Simulation summary

H interstitial close to the Ge(110)/GeO2 interface, host a-GeO2, depth from interface 2: 1.8 Å, bonded neighbors: 1 O at q = +1, 1 O at q = -1 by HISS (remark: one site in one model; shallow levels aren't counted; its depth differs with its charge) -> q for all EF within the Ge band gap 1 e